First-principles data

Crystal; System; Theory; r2SCAN Tc for p-type doping of 0.1 holes per atom [K]; r2SCAN superconducting transition temperature from anisotropic theory with 0.1 holes per atom [K]; λ (r2SCAN, 0.1 holes/atom); Allen–Dynes log-average phonon frequency (0.1 holes/atom, r2SCAN) [meV]
cubic BP; carriers: holes, per-atom: 0.1; r2SCAN meta-GGA; 2.9; 3.0; 0.41; 60.9